First-principles data

Calculations on EuCdSn (space group P63mc) with DFT (r2SCAN) yield a formation energy of -0.6 eV/atom.
With r2SCAN+U, we obtain for V₃LiO₄ (space group Pm3̄m, cubic) a magnetic moment of 0.0 μB/atom.